| crystal | space group | system | experiment | theory | compression modulus [GPa] |
|---|---|---|---|---|---|
| rock-salt BaO | - | - | bulk modulus = 72 GPa (adiabatic) | MACE-MPA-0+D3(BJ) (machine-learned potential) | 69 |
| orthorhombic InSe | No. 58 | on the lattice of InS | unstrained InSe (γ, R3m): bulk modulus = 24 GPa (single crystal, single-crystal XRD) | PET-OMAD-S (machine-learned potential) | 56 |
| orthorhombic K4Pd3AuPb4 | No. 21 | - | - | SevenNet-0 (machine-learned potential) | 29 |
| rhombohedral AgCoAl | No. 160 | - | - | SevenNet-l3i5 (machine-learned potential) | 132 |